[G₀W₀@PBE] Th2Se5 [Pbcn], on the r2SCAN structure: calculated energy band gap = 1.38 eV
[r2SCAN+rVV10] C15 Cu₂Mg: G_iso = 42.4 GPa, effective isotropic Young modulus Y = 112 GPa, polycrystalline Poisson's ratio ν = 0.325, elastic constant C11 = 151 GPa, elastic constant C12 = 85.2 GPa, elastic constant C13 = 85.2 GPa [measured: shear modulus 36 GPa (Voigt average from measured stiffnesses), C11 123 GPa, C12 71.7 GPa]